First-principles data

m-hafnia, Cu(i)–Sn(Hf), charge +2, spin 1/2, about C1 symmetry, nucleus: Hf with 7 O at 2.05 to 2.21 Å, 2.96 Å from the atom with the most spin | DD-PBE0 on HSE06 geometries (remark: hardly checked against measurements for such a metal; the isotropic part lacks core polarization) | isotropic ¹⁷⁷Hf hyperfine coupling a -3.69 MHz | axial ¹⁷⁷Hf hyperfine coupling b (A∥ = a + 2b) 0.14 MHz